Calculated properties

compound; system; functional; remark; trap depth E_c − E_t (+/-) [eV]
F on O's site in amorphous InGaZnO4 of low density (5.53 g/cm³); at an O site originally bonded to Ga at 1.86 Å, Zn at 1.96 Å, In at 2.11 Å; HSE; "a learned potential made the glass; not checked against measurements; one site in one model; includes a lasting rearrangement of the glass"; -0.26